According to MACE-MPA-0 (machine-learned potential), the neutral point defect Os_S in pyrite-type OsS2 (sulfur-rich, 24 atoms/cell) has a formation energy of 4.84 eV.

According to MACE-MPA-0 (machine-learned potential), a neutral O vacancy (site 2 of 5) in CaGe2O5 (space group P-1) (32-atom cell, from the pure elements) (remark: doubtful) has a formation energy of 3.74 eV.

At the GGA-PBEsol level, the neutral point defect Vac_O in O3-NaRhO2 (vs. pure elements, 28 atoms/cell) shows a formation energy of 3.03 eV.

At the r²SCAN level, the neutral point defect Vac_O (4-fold site) in polar orthorhombic ZrO2 (oxygen-rich, 24 atoms/cell) (remark: doubtful: it includes the strain energy of another functional's geometry) shows a formation energy of 6.35 eV.

At the GGA-PBE level, the neutral point defect Vac_Al in Y2ScAlN4 (space group P2/m, monoclinic) (vs. pure elements, 32 atoms/cell) shows a formation energy of 6.98 eV.

At the GGA-PBEsol level, the neutral point defect Pt_Fe in FePt2Ni (space group P4/mmm, tetragonal) (vs. pure elements, 32 atoms/cell) shows a formation energy of 0.53 eV.

According to GGA-PBEsol, the neutral point defect Vac_P (site 2 of 5) in GaAl4P5 (space group Cm, monoclinic) (vs. pure elements, 30 atoms/cell) has a formation energy of 4.01 eV.

At the PW91 level, the neutral point defect O_i in rosiaite-type SrSb2O6 (vs. pure elements, 27 atoms/cell) (remark: doubtful: it includes the strain energy of another functional's geometry) shows a formation energy of 1.46 eV.

According to PET-OMAD-S (machine-learned potential), a neutral S vacancy (site 2 of 3) in Cd3ZnS3Se (space group P3m1) (32-atom cell, from the pure elements) has a formation energy of 2.65 eV.

At the SevenNet-0+D3(BJ) (machine-learned potential) level, the neutral point defect Vac_Se (site 3 of 4) in MgZn4SSe4 (space group R3m, rhombohedral) (vs. pure elements, 30 atoms/cell) shows a formation energy of 3.71 eV.

At the PBE+D3(BJ) level, the neutral point defect Vac_Pt in TiPtSe4 (space group P-3m1, trigonal) (vs. pure elements, 24 atoms/cell) shows a formation energy of 3.12 eV.

At the r²SCAN level, the neutral point defect Si_Sn (site 2 of 4) in Sn2GeSi5 (space group Cm, monoclinic) (vs. pure elements, 48 atoms/cell) (remark: doubtful: it includes the strain energy of another functional's geometry) shows a formation energy of -0.49 eV.

According to r²SCAN, the neutral point defect Ru_Al in B2 RuAl (space group Pm-3m, cubic) (ruthenium-rich, 32 atoms/cell) has a formation energy of 1.19 eV.

According to rev-vdW-DF2, the neutral point defect W_Te (next to 3 W) in MoWTe4 (space group P-6m2, hexagonal) (vs. pure elements, 24 atoms/cell) has a formation energy of 4.37 eV.

According to GGA-PBEsol, the neutral point defect H_i in Nb (vs. pure elements, 32 atoms/cell) has a formation energy of -0.55 eV.

At the MACE-MPA-0 (machine-learned potential) level, a neutral Al-on-Cu antisite in delafossite CuAlO2 (space group R-3m) (under +0.8% of biaxial strain in the (0001) plane, 28-atom cell, from the pure elements) shows a formation energy of -0.87 eV.

According to MACE-MPA-0 (machine-learned potential), the neutral point defect O_i in sinoite (Si2N2O) (vs. pure elements, 30 atoms/cell) has a formation energy of 1.44 eV.

At the GGA-PBEsol level, the neutral point defect Vac_O (site 2 of 4) in SrCaRu2O6 (space group Amm2, orthorhombic) (vs. pure elements, 30 atoms/cell) shows a formation energy of 4.18 eV.

According to r²SCAN, the neutral point defect Vac_Si (site 2 of 4) in CSi7 (space group P-4m2, tetragonal) (carbon-rich, 32 atoms/cell) has a formation energy of 3.14 eV.

At the r²SCAN level, the neutral point defect O_i in TaMoSe4 (space group P-6m2, hexagonal) (vs. pure elements, 24 atoms/cell) (remark: doubtful: it includes the strain energy of another functional's geometry) shows a formation energy of -0.87 eV.

According to PET-OMat-S (machine-learned potential), the neutral point defect Si_Mn in LaMn2Si2 (space group I4/mmm, tetragonal) (vs. pure elements, 25 atoms/cell) has a formation energy of 0.59 eV.

According to GGA-PBE, a neutral Sn-on-Ge antisite (site 1 of 2) in HfSnGe2O8 (space group I-4) (24-atom cell, from the pure elements) has a formation energy of 0.60 eV.

According to r²SCAN, the neutral point defect Vac_P (next to 3 Al and 1 In) in InAl4P3As2 (space group Cm, monoclinic) (vs. pure elements, 30 atoms/cell) has a formation energy of 4.21 eV.

According to GGA-PBEsol, a neutral Ni interstitial in CoNi2Si6 (space group Immm) (36-atom cell, from the pure elements) has a formation energy of 0.60 eV.

According to PET-MAD-S 1.6 (machine-learned potential), a neutral Ge-on-Si antisite (site 1 of 3) in GeSi7 (space group R3) (32-atom cell, Si-rich) has a formation energy of -1.58 eV.

According to MACE-MPA-0 (machine-learned potential), the neutral point defect Al_As in GaAlAsSb (space group R3m, rhombohedral) (vs. pure elements, 28 atoms/cell) has a formation energy of 2.01 eV.

According to PET-MAD-S 1.6 (machine-learned potential), the neutral point defect Vac_S in ZrSSe (space group P-6m2, hexagonal) (vs. pure elements, 24 atoms/cell) (remark: doubtful: it includes the strain energy of another functional's geometry) has a formation energy of 2.34 eV.

According to r²SCAN+D3(BJ), a neutral Mg vacancy (4-fold site) in Mg2Sn3O8 (space group P63mc) (26-atom cell, from the pure elements) (remark: doubtful: it includes the strain energy of another functional's geometry) has a formation energy of 9.27 eV.

According to GGA-PBEsol, the neutral point defect Vac_La in LaIr3Ge2 (space group P6/mmm, hexagonal) (vs. pure elements, 36 atoms/cell) has a formation energy of 4.67 eV.

According to r²SCAN+SOC, the neutral point defect Vac_Nb (next to 2 As and 4 P) in Nb2AsP (space group Imm2, orthorhombic) (vs. pure elements, 36 atoms/cell) (remark: doubtful: it includes the strain energy of another functional's geometry) has a formation energy of 4.24 eV.

According to LDA, a neutral Sb vacancy in In3P2Sb (space group I-4m2) (30-atom cell, from the pure elements) (remark: doubtful: it includes the strain energy of another functional's geometry) has a formation energy of 1.85 eV.

According to GGA-PBE, the neutral point defect Vac_Sb (site 2 of 2) in BaSrSb4O12 (space group P2/m, monoclinic) (vs. pure elements, 36 atoms/cell) (remark: doubtful) has a formation energy of 12.59 eV.